Task: estimate the PBEsol ΔSCF on r²SCAN+rVV10 geometries result for a C atom (bonded to 3 H and Ga; C-Ga 1.99 Å) of intact adsorbed GaMe3 on amorphous HfO2 bearing 6.7 fluorine atoms per square nanometer (coverage 0.84 × 10¹⁴ cm⁻²) (remark: not checked against measurements; one small patch, and a learned potential made the glass; the surface is metastable, as it has a lower form).
Answer: C 1s core-level shift (CLS) referenced to C with 3 H and one Ga as bonded neighbors in the free TMGa molecule -0.47 eV

Q: What does HSE06 ΔSCF on r²SCAN+rVV10 geometries give for a C atom (in C12H14O3Y; bonded to H, O and 2 C) of the adsorbed product of the step O-Y(MeCp)2* + O3 → O-Y(MeCp)(MeCpO3)* (earlier: Y(MeCp)3 binds at O-H and loses MeCp as MeCpH) on hydroxylated α-cristobalite SiO2(101) (single silanols, 4.9 OH/nm²) (coverage 0.61 × 10¹⁴ cm⁻²) (remark: not checked against measurements; the product may have lower forms)?
A: The core-level C 1s binding-energy shift (relative to C bonded to H, 2 C and Y in gaseous Y(MeCp)3, C-C 1.41 Å, C-Y 2.72 Å) is 2.46 eV.

Q: What does r²SCAN ΔSCF on r²SCAN+rVV10 geometries give for a C atom (bonded to 3 H and Al, and to Si of the surface) of intact adsorbed AlMe2(OiPr) on bare β-Si3N4 (0001) surface (coverage 0.67 × 10¹⁴ cm⁻²) (remark: not checked against measurements; the surface is metastable, as it has a lower form; at best metastable, as a reacted form is lower)?
A: The C 1s photoelectron binding-energy shift ΔEb, taking C bonded to 3 H and Al in gaseous Me2Al(O-i-Pr) as zero is 1.62 eV, the initial-state part of the C 1s shift (relative to C bonded to 3 H and Al in gaseous AlMe2(OiPr)) is 3.02 eV and the final-state (screening) part of the C 1s shift relative to C bonded to 3 H and Al in gaseous AlMe2(OiPr) is -1.40 eV.